DFT results

1. hydroxylated α-cristobalite SiO2(101) (single silanols, 4.9 OH/nm²), band of the O-H stretch of hydrogen-bonded OH bonded to Si (one mode per cell) at the reacting site after the step Mo(CO)6 → Mo(CO)5* + CO, simulation cell of 1.6 nm²: r²SCAN+rVV10 (remark: not checked against measurements; the product may have lower forms) surface-normal component of the infrared intensity per cell 170 km/mol
2. gas-phase ion-pair formation e⁻ + AlH(SiMe3) → Al(SiMe3)⁺ + H⁻ + e⁻: PBE0-D3(BJ)//ωB97X-D3(BJ) (remark: not checked against measurements) thermochemical reaction threshold ΔE(0 K) 8.18 eV